Compound & System & Theory & Remark & Result \\
\hline
pristine copper (100) substrate & surface Cu atom (bonded to 8 Cu, and to I of the adsorbate; 0.1 Å above the adsorbate-free surface's top heavy atom; one of 6 alike) beside reacted SiH2I2 (split into SiH2 (on Cu) and 2 × I (on Cu)), coverage = 0.99/nm2 & r2SCAN on r2SCAN+rVV10 geometries & other products may be lower & Bader charge on Cu in the ground state 0.07 e; Bader charge on Cu in the core-hole state, including the charge of the hole 0.55 e; spread of the Cu 2p3/2 initial-state shifts across like atoms (highest minus lowest) 0.09 eV \\
hydroxylated monoclinic HfO2(-111), with 2.3 terminal OH and 2.3 bridging OH per nm² & Cu atom (in C5H12CuSi; bonded to 2 C, and to 2 O of the surface) of the adsorbed product of the step O-H* + Cu(hfac)(vtms) → O-Cu(vtms)* + Hhfac (vtms = vinyltrimethylsilane), coverage 0.76 per nm² & r2SCAN on r2SCAN+rVV10 geometries & the product may have lower forms & Bader charge on Cu in the ground state 0.77 e; Bader charge on Cu in the core-hole state, including the charge of the hole 1.25 e; ΔN_Bader of the adsorbate (core-hole state minus ground state, overestimates charge transfer) 0.16 \\